Computed values

GeNb2SiSb2 (P-4m2), neutral Nb-on-Sb antisite, 24-atom cell; TM; DOS within ~0.4 eV of EF: 0.333 states/eV per atom
TaNbC2 (P-6m2, #187), C-site Si (next to 3 Nb and 2 Ta), 1 out of 16; mBEEF (remark: doubtful: it includes the strain energy of another functional's geometry); substitutional energy: 3.4 eV
Ti3VMo4Pd4 (I4mm, #107); hybrid DFT (HSE06); volume: 15 Å^3/atom
AuBi2F12 (P-1, #2); rVV10; cell parameter a: 5.149 angstrom; b-axis lattice constant: 5.375 angstrom; unit-cell parameter c: 8.495 angstrom; ρ: 6.434 g/cm^3; mean nearest-neighbour distance: 2.071 angstrom; mean spacing of neighbouring layers: 4.605 angstrom